## Mg1 S4 Zn3 in No. 156
DFT (PBEsol) results
cell volume per atom: 20.0 Å³/atom